With DFT-HSE06, we obtain for tetragonal TiIn3 [I4/mmm] an enthalpy of formation of -0.08 eV per atom.

With PET-OMAD-S (machine-learned potential), we obtain for hexagonal RbAlPH [P6_3mc] an enthalpy of formation of -0.47 eV per atom.